DFT results

Within DFT-PBEsol, the orthorhombic Zn2NI(1 0 0) surface (Pnma, No. 62) (9.5 Å thick layer) is found to have a conduction band minimum below the vacuum level of 4.29 eV.
the orthorhombic Ir5Ti6(0 1 0) surface (Cmmm, No. 65) (12.7 Å thick layer) was studied in hybrid DFT (HSE06), where its computed band-gap energy equals 0.00 eV.
Within DFT-PBEsol, the orthorhombic AlMnSi(0 1 0) surface (Pnma, No. 62) (9.1 Å thick layer) is found to have a vacuum work function of 4.39 eV.
A Mo atom occupying a Ti lattice site (MoTi) (site 1 of 2) in monoclinic Ti3C2O (C2/m, No. 12) (1/18 substitution) was studied in DFT-PBEsol, where its ΔE_sub equals 2.06 eV.
A neutral missing Cu atom (VCu) (9-fold site) in monoclinic Al3Cu2Ti (Pm, No. 6) (24 atoms per supercell, pure elements as reference) was studied in PET-MAD-S 1.6 (machine-learned potential), where its formation energy equals 0.74 eV.
Within DFT (LDA), monoclinic Cu2Sc2Si3 (P21/m, No. 11) is found to have a N(E) within ~0.4 eV of EF of 0.294 states/eV per atom.
Within DFT-PBEsol, a neutral O vacancy (next to 2 Ru) in Ba3Ru2ZnO9 (P-3m1) (30-atom cell) (remark: doubtful: the average over energy may be far from the value at the Fermi level itself, and can even change the other way) is found to have a N(E) within ~0.4 eV of EF of 0.670 states/eV per atom.
Pt substituting for Si in MnFe2Si (Fm-3m) (1 in 8) was studied in DFT (r2SCAN), where its N(E) within ~0.4 eV of EF equals 0.933 states/eV per atom, its near-EF spin polarization equals -25.42 %, its total spin moment per cell equals 51.38 Bohr magnetons and its largest single-site spin moment (m_max) equals 2.634 Bohr magnetons.
Within HSE03, monoclinic GaY4TeSe2 (P2/m, No. 10) is found to have a N(E) within ~0.4 eV of EF of 0.331 states/eV per atom.
Within DFT-PBEsol, tetragonal LiNaSeO4 (I-4, No. 82) is found to have a static relative permittivity of 4.8.
Within RPA@r²SCAN, tetragonal Pb2Ca2Te3S (I4/mmm, No. 139) (remark: doubtful: the cell and its end members may not have kept one structure) is found to have an enthalpy of mixing ΔH_mix from the P4/mmm end members CaPbTe2 and CaPbS2 of 61.36 meV/atom.
Within r²SCAN+D3(BJ), monoclinic VMo2Se5Te (Cm, No. 8) is found to have an a-axis length of 16.23 Å, a b-axis length of 3.348 Å, a lattice parameter c of 7.647 Å, a mass density of 6.632 g/cm³, a mean NN distance of 2.525 Å and an angle β between the conventional lattice vectors a and c of 112.8 degrees.
Within hybrid DFT (HSE06), the cubic AlCo3(1 1 0) surface (Fm-3m, No. 225) (4.0 Å thick layer) (remark: doubtful: the cells may be in different spin or electronic states, so their differences needn't come from the stated change) is found to have a N(E) within ~0.2 eV of EF of 0.344 states/eV per atom, a near-EF spin polarization of 1.33 % and a largest single-site spin moment (m_max) of 2.166 Bohr magnetons.
the ThCr2Si2-type Co2RbSe2(1 0 0) surface (I4/mmm, No. 139) (7.6 Å thick layer) was studied in hybrid DFT (HSE06), where its net magnetic moment μ equals 1.00 μB per atom.
A neutral native Li interstitial (Li_{i}) in trigonal PdLi2Br6 (P-31m, No. 162) (27-atom supercell) was studied in DFT (LDA), where its total spin moment per cell equals 0.998 Bohr magnetons and its largest single-site spin moment (m_max) equals 0.132 Bohr magnetons.
orthorhombic Pt4NiSc (Cmmm, No. 65) was studied in DFT-PBEsol (remark: doubtful: the cell and its end members may not have kept one structure), where its enthalpy of mixing ΔH_mix from the P6/mmm end members ScNi5 and ScPt5 equals -78.12 meV/atom.
Within DFT (r2SCAN), monoclinic Zn5Cd3O8 (Pm, No. 6) is found to have a hole effective mass (harmonic mean over directions) of 0.341 mₑ.
Li substituting for Sn in IrSn2 (Fm-3m) (1 in 16) was studied in PET-OMat-S (machine-learned potential), where its ΔE_sub equals 0.02 eV.
Within DFT (r2SCAN), the orthorhombic CuNi2Ti(1 0 0) surface (Pmmn, No. 59) (6.3 Å thick layer) is found to have a vacuum work function of 4.61 eV.
Within PET-OMat-S (machine-learned potential), GdPd2Ga2Si (Cmmm) is found to have an E_form of -0.70 eV atom⁻¹.
A freestanding sheet of monoclinic Mo3S3SeTe2 (Cm, No. 8) (1 layer thick) was studied in vdW-DF3-opt1 (remark: doubtful), where its conduction band minimum below the vacuum level equals 3.68 eV.
Within rMS-RPBEl, rhombohedral GaRhCaSr (R3m, No. 160) (remark: doubtful) is found to have an avg. Fermi velocity vF of 4.091 10⁵ m/s.
Within DFT (LDA), AlB2-type Zn2Sc (remark: doubtful: it includes the strain energy of another functional's geometry) is found to have an E_form of -0.38 eV atom⁻¹.
A (010) thin film of La2C2O (approximately 9 Å thick, indexed in the ordered unit cell, with B on the outermost C sites) was studied in DFT (r2SCAN), where its N(E) within ~0.2 eV of EF equals 0.295 states/eV per atom.